| compound | symmetry | case | theory | remark | result |
|---|---|---|---|---|---|
| K3Ta2BiO9 | P-3m1 | W substituting for Ta, 1 in 4 | LDA | doubtful | net spin magnetisation per cell 0.000 Bohr magnetons; largest atomic spin magnetic moment 0.000 Bohr magnetons |
| CrPO₅ | #9 | neutral oxygen vacancy (site 1 of 5), 28-atom host supercell | r2SCAN+rVV10 | - | net spin magnetisation per cell 6 Bohr magnetons; largest atomic spin magnetic moment 2.270 Bohr magnetons |
| In₅AlAs₂Sb₄ | #6 | hafnium replacing indium (site 1 of 5), sublattice concentration 1/10 | r²SCAN | doubtful: the moment doesn't fit the electron count, so bands are partly filled on this k-mesh | net spin magnetisation per cell 0.778 Bohr magnetons; largest atomic spin magnetic moment 0.294 Bohr magnetons |
| cubic pyrochlore calcium pyroniobate | - | barium replacing niobium, sublattice concentration 1/8 | r2SCAN+D3(BJ) | - | net spin magnetisation per cell 3 Bohr magnetons; largest atomic spin magnetic moment 0.528 Bohr magnetons |
| LiCd₂GaS₄ | #121 | neutral gallium vacancy, 32-atom host supercell | LAK | - | net spin magnetisation per cell 3 Bohr magnetons; largest atomic spin magnetic moment 0.412 Bohr magnetons |
| CsAlSe₂ | #40 | cadmium replacing aluminum, sublattice concentration 1/8 | HSE06 | - | net spin magnetisation per cell 1 Bohr magnetons |
| Mn2Cr3FeO8 | R-3m | neutral Fe-on-Cr antisite, 28-atom cell | GGA-PBEsol | - | net spin magnetisation per cell 10 Bohr magnetons; largest atomic spin magnetic moment 3.687 Bohr magnetons |
| K₂CuVS₄ | #70 | arsenic replacing sulfur, sublattice concentration 1/16 | r²SCAN | - | net spin magnetisation per cell 1 Bohr magnetons; largest atomic spin magnetic moment 0.305 Bohr magnetons |
| rock-salt zinc oxide | #225 | nitrogen replacing oxygen, 25% N-doped | PBEsol+U | doubtful | net spin magnetisation per cell 0.365 Bohr magnetons; largest atomic spin magnetic moment 0.170 Bohr magnetons |
| Na₃NpO₄ | #69 | nitrogen replacing oxygen (site 2 of 3), sublattice concentration 1/16 | PBEsol+U+D4 | - | net spin magnetisation per cell 7 Bohr magnetons; largest atomic spin magnetic moment 1.706 Bohr magnetons |
| beta-tungsten trioxide | #60 | hafnium replacing tungsten, sublattice concentration 1/8 | GGA-PBEsol | doubtful: the moment doesn't fit the electron count, so bands are partly filled on this k-mesh | net spin magnetisation per cell 1.333 Bohr magnetons; largest atomic spin magnetic moment 0.095 Bohr magnetons |
| rhombohedral potassium niobate | #160 | manganese replacing niobium, sublattice concentration 1/7 | r2SCAN-L | doubtful | net spin magnetisation per cell 3.998 Bohr magnetons |
| Ga₅Al₂P₄Sb₃ | #8 | germanium replacing antimony (site 2 of 3), sublattice concentration 1/9 | r²SCAN | doubtful | net spin magnetisation per cell 0.351 Bohr magnetons; largest atomic spin magnetic moment 0.037 Bohr magnetons |
| sodium hydrosulfide | #160 | phosphorus replacing sulfur, sublattice concentration 1/12 | vdW-DF-C09 | - | net spin magnetisation per cell 1 Bohr magnetons; largest atomic spin magnetic moment 0.639 Bohr magnetons |
| CeIrAlH₂ | #194 | fluorine replacing hydrogen, sublattice concentration 1/12 | GGA-PBEsol | doubtful | net spin magnetisation per cell 3.97 Bohr magnetons |
| calcium orthovanadate | #12 | tungsten replacing vanadium, sublattice concentration 1/8 | GGA-PBEsol | doubtful: the cell isn't fully relaxed | net spin magnetisation per cell 0.768 Bohr magnetons; largest atomic spin magnetic moment 0.177 Bohr magnetons |